## substitutional nitrogen impurity (N_O) in an amorphous oxide of Ga and Zn in the atomic ratio 2:1, mean over 7 sites with 3 Ga around the defect's anion, Fermi level at the conduction band minimum, against ½N2 and ½O2
HSE06 results
remark: a learned potential made the glass; not checked against measurements, and a related check on crystals missed; a single hole may be bound too weakly
formation energy (charge 0): 4.51 eV

## interstitial-type Li defect near the boundary of non-crystalline HfO2 on non-crystalline In3GaZn2O8, 0.3 Å into the amorphous In3GaZn2O8 from interface 2, bonded to 4 O + 1 Zn at charge +1, Fermi level at the VBM of amorphous In3GaZn2O8, against bcc Li
r2SCAN results
remark: one site in one model; not checked against measurements
formation energy (charge +1): -3.53 eV

## vacant O site in amorphous In–Mg oxide (In:Mg = 5:1), site mean, EF set to the CBM, μ = ½E(O2)
DD-PBE0 results
remark: a learned potential made the glass; not checked against measurements
formation energy (charge +2): 2.84 eV

## cyclo[CCHCHCHCH] adsorbed on Ir (211) pre-dosed with 5.5 O per nm², surface cell area 1.09 nm²
rev-vdW-DF2 results
remark: this method missed its lab check on clean surfaces
formation energy (against CH4(g) and H2(g)): 4.90 eV
change in adsorption energy from the clean surface (positive if weaker): 0.87 eV

## Ga replacing Si near the interface of Si3N4 on the polar GaN surfaces, 5.6 Å into the amorphous Si3N4 from interface 1, the Ga face, (0001), of GaN against Si3N4, at a site bonded to 4 N, Fermi level at the VBM of GaN, against α-Ga and Si
HISS results
remark: one site in one model; a hybrid's energy for a metal is a doubtful reference; not checked against measurements
formation energy (charge 0): 1.71 eV
formation energy (charge -1): 3.71 eV

## oxygen vacancy near the interface of germanium (111) with GeO2, depth 3.6 Å in a-GeO2 from interface 1, site with 2 Ge bonds, Fermi level at the Ge valence-band maximum, referenced to O2 molecules
r2SCAN results
remark: one site in one model; not checked against measurements
formation energy (charge 0): 3.19 eV
formation energy (charge -1): 4.37 eV
formation energy (charge -2): 5.23 eV

## adsorbed SiH on Pt(111)
r2SCAN+rVV10//rev-vdW-DF2 results
remark: the same calculation in rev-vdW-DF2 missed its lab check
formation energy (against SiH4(g) and H2(g)): -2.57 eV

## atomic Si adsorbed on Ni-terminated δ-Ni2Si(100) (axes b < a < c) precovered with 3.8 SiCl per nm², surface cell area 1.05 nm²
rev-vdW-DF2 results
remark: this method missed its lab check on clean surfaces
formation energy (against SiH4(g) and H2(g)): -0.73 eV

## Hf(HN(CH3)2)(N(CH3)2)2(NH2)Cp adsorbed on Hf/N-terminated HfN(100)
RPBE//rev-vdW-DF2 results
remark: the same calculation in rev-vdW-DF2 missed its lab check
formation energy (against Hf(s), CH4(g), NH3(g) and H2(g)): 11.22 eV

## adsorbed SiClN(CH3)2 on the silicon-terminated (210) surface of HfSi (indexed with b < c < a)
r2SCAN+rVV10//rev-vdW-DF2 results
remark: the same calculation in rev-vdW-DF2 missed its lab check
formation energy (against CH4(g), NH3(g), SiH4(g), HCl(g) and H2(g)): -0.65 eV

## CH2NH2 on Al/Ru-terminated RuAl(110)
RPBE//rev-vdW-DF2 results
remark: the same calculation in rev-vdW-DF2 missed its lab check
formation energy (against CH4(g), NH3(g) and H2(g)): 1.13 eV

## CH2CNCCH2 adsorbed on Co/Si-terminated CoSi2(110)
optB88-vdW//rev-vdW-DF2 results
remark: the same calculation in rev-vdW-DF2 missed its lab check
formation energy (against CH4(g), NH3(g) and H2(g)): 4.48 eV

## substitutional In on an Hf site near the amorphous HfO2/amorphous In2O3 interface, interface 1, 2.2 Å into amorphous HfO2, O coordination 6, Fermi energy at the top of the a-In2O3 valence band, referenced to tetragonal In and hcp Hf
r2SCAN results
remark: one site in one model; not checked against measurements
formation energy (charge +1): 6.41 eV
formation energy (charge 0): 7.19 eV
formation energy (charge -1): 7.58 eV

## amorphous indium zinc oxide (In:Zn = 2:1 in atomic ratio) with interstitial oxygen, at a site where it rests at charge 0 as a peroxide ion, with O bonded to In at 2.16 Å, In at 2.36 Å, In at 2.43 Å, In at 2.57 Å, and O bonded to In at 2.20 Å, In at 2.31 Å, Fermi level at the conduction band minimum, against ½O2
HSE06 results
remark: a learned potential made the glass; not checked against measurements, and a related check on crystals missed; one site in one model; includes a lasting rearrangement of the glass
formation energy (charge 0): 0.94 eV

## CH3O adsorbed on Ru(0001) precovered with 2.9 CH2CHCH2 per nm², 1.02 nm² cell
r2SCAN+rVV10//rev-vdW-DF2 results
remark: the same calculation in rev-vdW-DF2 missed its lab check on clean surfaces
formation energy (against CH4(g), H2O(g) and H2(g)): 0.41 eV
change in adsorption energy from the clean surface (positive if weaker): 0.09 eV

## O vacancy in the interfacial region between Al2O3 and the Ga-terminated GaAs(001) substrate, 5.9 Å into the amorphous Al2O3 from interface 2, the lower cation-terminated (001) face of GaAs against Al2O3, at a site bonded to 3 Al, Fermi level at the VBM of GaAs, against O2 molecules
r2SCAN results
remark: one site in one model; includes a wider rearrangement of the stack; a lower structure may be missing; not checked against measurements
formation energy (charge +2): 3.81 eV

## Mo3Si in Pm-3n, neutral Mo vacancy
PBEsol on r2SCAN geometries results
remark: not checked against measurements
formation energy (against bulk Mo): 2.33 eV

## near-interface V_O in a HfO2/SiO2/Si(001) heterostructure, 0.1 Å into the amorphous HfO2 from interface 3, the second interface of SiO2 with HfO2, at a site bonded to 2 Hf + 1 Si, Fermi level at the VBM of Si, against O2 molecules
r2SCAN results
remark: one site in one model; not checked against measurements
formation energy (charge +1): 6.83 eV
formation energy (charge 0): 5.68 eV

## atomic H coadsorbed with 1.8 preadsorbed C6H6 per nm² on Mo(321), surface cell area 1.67 nm²
RPBE//rev-vdW-DF2 results
remark: the same calculation in rev-vdW-DF2 missed its lab check on clean surfaces
formation energy (against H2(g)): -0.61 eV

## substitutional chlorine impurity (Cl_O) in an amorphous oxide of Ga and Zn in the atomic ratio 1:5, mean over sites, EF = Ec, versus ½Cl2 and ½O2
DD-PBE0 results
remark: a learned potential made the glass; not checked against measurements
formation energy (charge +1): 2.15 eV

## interstitial-type O defect near the boundary of non-crystalline Al2O3 on non-crystalline InGa3Zn2O8, 0.8 Å into the amorphous InGa3Zn2O8 from interface 1, bonded to 1 O + 1 Zn at charge +1, bonded to 1 Al + 1 Ga + 1 Zn at charge -2, Fermi level at the VBM of amorphous InGa3Zn2O8, against O2 molecules
r2SCAN results
remark: one site in one model; not checked against measurements
formation energy (charge +1): 0.09 eV
formation energy (charge 0): 0.79 eV

## Ni(CO)2/NiAl(100) (Al-terminated)
RPBE//rev-vdW-DF2 results
remark: the same calculation in rev-vdW-DF2 missed its lab check
formation energy (against Ni(s), CH4(g), H2O(g) and H2(g)): 2.18 eV

## substitutional chlorine impurity (Cl_O) in an amorphous oxide of Ga and Zn in the atomic ratio 5:1, mean over sites, EF = Ec, versus ½Cl2 and ½O2
r2SCAN results
remark: a learned potential made the glass; not checked against measurements
formation energy (charge +1): 2.84 eV
formation energy (charge -1): 3.28 eV

## interstitial hydrogen near the Si(001)/SiO2 interface (model 2), interface 1, 0.1 Å on the Si side, 2 Si coordination for charge +1, 1 Si coordination for charge -1, EF = EV of Si, μ referenced to H2 molecules
HISS results
remark: one site in one model; its depth differs with its charge; not checked against measurements
formation energy (charge +1): 0.28 eV

## SiFCH3 adsorbed on silicon-terminated ZrSi2(021) (lattice axes c < a < b)
optB88-vdW//rev-vdW-DF2 results
remark: the same calculation in rev-vdW-DF2 missed its lab check
formation energy (against CH4(g), SiH4(g), HF(g) and H2(g)): -1.77 eV

## vacant O site in amorphous In–Sn oxide (In:Sn = 9:1), 5 sites averaged, 3 In and 1 Sn around the O site, EF at the conduction band minimum, chemical potential referenced to ½O2
HSE06 results
remark: a learned potential made the glass; not checked against measurements
formation energy (charge +2): 2.10 eV

## H interstitial in the interfacial region of amorphous Al2O3 on the (-201) surface of β-Ga2O3, 0.2 Å into the β-Ga2O3 from interface 1, bonded to 1 O at charge +1, bonded to 3 Al at charge -1, Fermi level at the VBM of β-Ga2O3, against H2 molecules
HISS results
remark: one site in one model; includes a wider rearrangement of the stack; not converged with the cell's size; not checked against measurements
formation energy (charge +1): -3.78 eV

## interstitial O in amorphous In-Ga-Zn oxide (In:Ga:Zn = 2:1:1), at a site where it rests at charge 0 as a peroxide ion, with O bonded to In at 2.25 Å, In at 2.34 Å, and O bonded to In at 2.23 Å, In at 2.29 Å, In at 2.30 Å, Fermi level at the conduction band minimum, against ½O2
HSE06 (relaxed in HSE06) results
remark: a learned potential made the glass; not checked against measurements, and a related check on crystals missed; one site in one model; includes a lasting rearrangement of the glass
formation energy (charge -2): -0.86 eV

## Al(CH3CH(CH2)CH3)(EtCp) adsorbed on Al-terminated Ni2Al3(10-11)
rev-vdW-DF2 results
remark: this method missed its lab check; an adsorbate's ring lies on the surface, and has nearly left its metal
formation energy (against Al(s), CH4(g) and H2(g)): 7.89 eV

## Si vacancy near the 4H-SiC/nitrided SiO2 interface, polar faces, 1.3 Å into the 4H-SiC from interface 2, the C face, (000-1), of 4H-SiC against nitrided SiO2, at a site bonded to 2 C + 2 N, Fermi level at the VBM of 4H-SiC, against Si
HSE06 results
remark: one site in one model; not checked against measurements
formation energy (charge -3): 13.44 eV
formation energy (charge -4): 17.65 eV

## SiH3SiH2* on Co/Si-terminated CoSi(100) bearing 3.2 pre-adsorbed N,N′-dimethylacetamidinate (Me-amd) ligands per nm², 1.56 nm² cell, Me-amd: N,N'-dimethylacetamidinate
optB88-vdW//rev-vdW-DF2 results
remark: the same calculation in rev-vdW-DF2 missed its lab check on clean surfaces; the layer has a lower arrangement that the search missed
formation energy (against SiH4(g) and H2(g)): -0.30 eV

## Ta(CH3O)5(NH2) adsorbed on N-terminated ε-TaN(10-11)
r2SCAN+rVV10//rev-vdW-DF2 results
remark: the same calculation in rev-vdW-DF2 missed its lab check; some starts fell apart, so it may be short-lived
formation energy (against Ta(s), CH4(g), H2O(g), NH3(g) and H2(g)): -2.81 eV